Computed values

- CaAg6Sn2 (space group P4/mmm): SevenNet-l3i5 (machine-learned potential) (remark: doubtful: it relaxed to a cell whose proportions differ from the given one's by over 8%) lowest optical phonon at the zone centre (negative if imaginary) 46.85 cm⁻¹
- tetragonal NaBeAs (space group P4/nmm): SevenNet-0 (machine-learned potential) lowest optical phonon at the zone centre (negative if imaginary) 97.69 cm⁻¹
- cubic KScHfTiO6 (space group F-43m): GGA-PBEsol lowest optical phonon at the zone centre (negative if imaginary) -335.0 cm⁻¹
- trigonal CoAgSn2 (space group P-3m1): vdW-DF lowest optical phonon at the zone centre (negative if imaginary) 87.61 cm⁻¹